Formula	Case	Functional	Total spin magnetic moment of the cell [μB]	Largest single-site spin moment (m_max) [μB]
alpha-Y₂NCl₃	neutral V_N defect, 24-atom host supercell	SCAN+rVV10	1.002	0.204